| Formula | Symmetry | Case | Functional | Result |
|---|---|---|---|---|
| Cd1 Sb2 Sn1 | I-42d, tetragonal | - | MACE-MPA-0 (machine-learned potential) | formation energy 0.0 eV/atom |
| Al2 Ba3 Sn2 (100) | Immm, orthorhombic | 11.4 Å film | BEEF-vdW | density of states within about 0.2 eV of the Fermi level 0.957 states/eV per atom |
| C2 P1 Sn1 Ti4 | P-6m2, hexagonal | - | r2SCAN+D3(BJ)-ATM | formation energy -1.0 eV/atom |
| Ag2 Se1 Sn1 Te2 | Cmc21, orthorhombic | - | PET-MAD-S 1.6 (machine-learned potential) | lowest optical phonon at the zone centre (negative if imaginary) 21.53 cm⁻¹ |